First-principles data

Crystal, Space group, Functional, Enthalpy of formation [eV per atom]
Sn7TaW8O32, P1, r²SCAN, -2.04
AlMn2Si, I4/mmm, r²SCAN, -0.31
cuspidine-type Ga2La4O9, -, r2SCAN+rVV10, -3.26
Zn16Se15S, Cm, r2SCANh, -0.91
Co2GaHf, Fm-3m, r²SCAN, -0.46
Si64O, R-3m, r²SCAN, -0.04
GaLi2Ni, F-43m, r²SCAN, -0.26
Nb5Mo, C2/m, r2SCAN+rVV10, -0.04
F48FeIn8P7, P1, r²SCAN, -2.60
Ba12O28Ru3W, P-1, r²SCAN, -2.16
CsAsBr4, P-1, r2SCAN+rVV10, -1.04
O12Sr3Ta4, Im-3, r2SCAN+rVV10, -3.27
LaMg4Al2, P42/mnm, r²SCAN, -0.17
AsNb3, P42/n, r2SCAN+rVV10, -0.53
ordered Mg0.75Zn0.25S, P-43m, r2SCAN+rVV10, -1.46
Ba2Cr2CsF11, I4/mmm, r2SCAN+U, -3.56